DFT results

DFT (PBEsol) gives potassium tetrafluoroaurate (KAuF4) [#140] a shear modulus (Hill average) of 10.04 GPa, a Young's modulus (Hill average) of 26.47 GPa, an elastic constant C11 of 31.42 GPa, an elastic constant C12 of 17.61 GPa and an elastic constant C13 of 20.45 GPa.